When a surface Hf atom (bonded to 6 O, and to O of the adsorbate; 3.0 Å below the adsorbate-free surface's top heavy atom) beside intact adsorbed H2O on OH-terminated amorphous HfO2 (6.7 OH nm⁻²) (coverage 0.84 per nm²) is calculated with PBEsol ΔSCF on r2SCAN+rVV10 geometries (remark: its lab check passed, but had no case like this; one small patch, and a learned potential made the glass; less sure for a transition metal in a compound), the XPS chemical shift of Hf 4f7/2 from the substrate component is 0.34 eV.